Computed values

[rev-vdW-DF2] MnGeO2 (Cmc21), -1% biaxial strain in the (010) plane: net moment = 0.0 μB/atom
[r2SCAN+SOC] Hf3Pt2FeAl3 (P-62m, no. 189): net moment = 0.1 μB/atom
[GGA-PBEsol] Pb2Cr3As2O2 (I-4m2, no. 119): net moment = 0.4 μB/atom
[GGA-PBEsol] VAu3 (Pm-3m, no. 221), on the lattice of VRh3: net moment = 0.9 μB/atom
[r2SCAN meta-GGA] MnW3Co8 (P-4m2, no. 115): net moment = 1.5 μB/atom
[GGA-PBEsol] Hf4FeCu3 (P4/mmm, no. 123): net moment = 0.1 μB/atom
[HISS] CoPt2Ni8 (C2/m), -0.5% biaxial strain in the (010) plane: net moment = 0.9 μB/atom
[PBEsol+SOC] Ca2FeO3Br (P4/nmm, no. 129) (remark: not the ground state): net moment = 0.6 μB/atom
[AM05+SOC] CoPd2PtNi4 (P4/mmm): net moment = 0.7 μB/atom
[GGA-PBEsol] Na3MoO4 (I-42m, no. 121), on the lattice of Na3CrO4: net moment = 0.1 μB/atom
[GGA-PBEsol] Cs2CrBr6 (Fm-3m, no. 225), +3% uniaxial strain along [110], other dimensions held: net moment = 0.2 μB/atom
[r2SCAN meta-GGA] MnAl2Ga (P6_3/mmc, no. 194), spins up-down-up-down: net moment = 0.0 μB/atom
[PBEsol+U] TiVO4 (Pmc2_1, no. 26), -0.75% biaxial strain in the (001) plane: net moment = 0.2 μB/atom
[r2SCAN meta-GGA] copper molybdate-III (remark: not the ground state): net moment = 0.2 μB/atom
[MS0] Hf4Ru3Co (Pmmm, no. 47), +1% biaxial strain in the (001) plane, other dimensions held: net moment = 0.2 μB/atom
[r2SCAN+rVV10] PbCrF6 (R-3m): net moment = 0.2 μB/atom